Calculated properties

Pd₃Pt₂ [I4/mmm] / HSE / theoretical band gap: 0.00 eV
BiAlSeCl₄ [I4̄] / r2SCAN shifted to the HSE06 gap with spin–orbit coupling / refractive index at long wavelengths: 2.14 / electronic permittivity: 4.59 / refractive index at 589 nm: 2.30 / birefringence at long wavelengths: 0.023 / birefringence at 589 nm: 0.036 / onset of direct absorption at 1 per μm: 2.74 eV
RbCaSbBr₆ [P312] / r2SCAN+rVV10 / field gradient Vzz (Br): 21.8 ×10²¹ V/m² / field gradient's asymmetry (Br): 0.38 / quadrupole coupling size (Br): 163 MHz / highest NQR line (Br): 83.4 MHz
Ba₆Pt₂Ag [R3] / r²SCAN / energy of formation: -0.51 eV per atom
Zn2GaAl2 [C2/m] / r²SCAN (remark: elastically unstable) / elastic constant (C46): -9.4 GPa
V₂CrFe [P4/mmm] / r²SCAN / mean Bader basin volume (V): 11.0 Å³ / mean Bader basin volume (Cr): 13.5 Å³ / mean Bader basin volume (Fe): 15.1 Å³
BaRh₂In [R3̄m] / r²SCAN / elastic constant (C11): 166 GPa / elastic constant (C12): 84.3 GPa / elastic constant (C13): 19.6 GPa / elastic constant (C33): 87.2 GPa / elastic constant (C44): 11.9 GPa / elastic constant (C14): -3.7 GPa
TiTaW₆ [P4/mmm] / r²SCAN / nearest neighbours (Ti–W): 2.75 Å / nearest neighbours (W–W): 2.75 Å / nearest neighbours (Ta–W): 2.76 Å
V₂Ni₈Ge [C2/m] / r²SCAN / colour CIELAB (L*): 83 / colour CIELAB (a*): 0.00 / colour CIELAB (b*): -1 / colour CIELAB (C*): 1
Cu₃(CO₃)₂(OH)₂ [P2₁/c] / r²SCAN / gap slope with pressure: 11.7 meV/GPa / theoretical gap slope with log volume: -0.51 eV / log moment slope with log volume: 0.02 / hydrostatic bulk modulus: 43.4 GPa
Cu₄FeS₄ [I4̄2m] / HSE / theoretical band gap: 0.00 eV
KAlGeO4 [P63] / r²SCAN / nearest neighbours (Al–O): 1.73 Å / nearest neighbours (Ge–O): 1.73 Å / nearest neighbours (K–O): 2.95 Å